- Al2 B1 Cu4 In1 S8 (C2, no. 5), -0.5% isotropic strain within the (001) plane: r2SCAN meta-GGA d_max from Cu to its first coordination shell 2.411 Å, ε_zz (z normal to the (001) plane) 0.407 %
- Fe1 Mo1 V6 (Cmmm, no. 65): r2SCAN meta-GGA crystallographic density D_x 7.287 g/cm^3, mean nearest-neighbour (NN) spacing 2.542 Å, a-axis length 5.926 Å, lattice parameter b 8.488 Å, c-axis length 4.144 Å, shortest Mo–X distance (X any atom) 2.568 Å
- Br2 Cl1 H1 Rb4 (P2/m, no. 10): WC calculated VBM–CBM gap 3.6 eV
- Co3Pt8 (C2/m): SOGGA electronic DOS in a window of about ±0.4 eV centered on the Fermi energy 1.185 states/eV per atom, spin polarisation near the Fermi level -35.19 %, max. atomic spin moment m_s 1.977 μB
- C10H10F2CdN6O2 (P-1, no. 2): HSE06+D3(BJ) (remark: doubtful: it includes the strain energy of another functional's geometry) E_form -0.4 eV/atom
- O3 Ti1 Zn1 (Pnma, no. 62): r2SCAN meta-GGA hole effective mass (harmonic mean over directions) 0.805 mₑ, median optical transition energy 5.818 eV
- Al1 Cu1 In2 O5 (P3m1, no. 156): BEEF-vdW atomic volume 13 Å3/atom
- ZrCo2Si3 (I4/mmm): r2SCAN meta-GGA crystallographic density D_x 5.884 g/cm^3, mean nearest-neighbour (NN) spacing 2.321 Å, a-axis length 3.784 Å, c-axis length 23.13 Å, Co-site bond distance averaged over the first neighbor shell 2.232 Å